Computed values

Calculations on C replacing N in BN [F4̄3m, no. 216] (1/27 substitution) with BLYP (remark: doubtful: it includes the strain energy of another functional's geometry) yield a substitutional energy of 3.92 eV.

With MACE-MPA-0 (machine-learned potential), we obtain for In replacing Sn (next to 4 S and 2 Te) in PtSn₃S₆Te₂ [Cm, no. 8] (1/12 substitution) a substitutional energy of -0.02 eV.

With DFT-HSE06, we obtain for W substituting for Mo (6-fold site) in Mo3C2Si [P63/mmc] (1 in 24) (remark: doubtful: the cells may differ in a second way, such as a distortion that only some of them made, so their differences needn't come from the stated change) a substitutional energy of 0.11 eV.

With PET-OMAD-S+D3(BJ) (machine-learned potential), we obtain for S replacing Se (site 3 of 5) in ordered Hf₀.₄Zr₀.₆Se₂ [P1̄, no. 2] (1/20 substitution) a substitutional energy of -0.59 eV.

Calculations on Lu substituting for In in InTe [Fm-3m] (1 in 16) with DFT-HSE06 yield a substitutional energy of -2.39 eV.

With DFT-HSE06, we obtain for Ni replacing Cu in AlCu₄Hf [F4̄3m, no. 216] (1/16 substitution) a substitutional energy of -0.76 eV.

Calculations on Zn replacing Ni in NiZr₅Sb₃ [P6₃/mcm, no. 193] (1/4 substitution) with DFT-HSE06 yield a substitutional energy of -0.07 eV.

With DFT-PBEsol, we obtain for Ni substituting for Ir in Nb3Ir [Pm-3n] (1 in 8) a substitutional energy of 1.52 eV.